Calculated properties

| Compound | Space group | Theory | Lowest optical phonon frequency at Γ (imaginary shown as negative) [cm-1] |
|---|---|---|---|
| tetragonal Hg3 Se1 Te2 | I-4m2, no. 119 | Stillinger-Weber (force field) | 45.49 |